First-principles data

rev-vdW-DF2 run on PtTa2Te6 [C2/m, no. 12] finished: ΔH_f = -0.33 eV atom⁻¹
r2SCAN+D3(BJ) run on AlS2 [P-1] finished: ΔH_f = -0.98 eV atom⁻¹
DFT (r2SCAN) run on Co4Ni3Pt [Pmm2, no. 25] finished: ΔH_f = -0.02 eV atom⁻¹
MACE-MPA-0 (machine-learned potential) run on GeHfNi4Zn2 [P4/mmm, no. 123] (remark: doubtful: it relaxed to a cell whose proportions differ from the given one's by over 8%) finished: ΔH_f = -0.33 eV atom⁻¹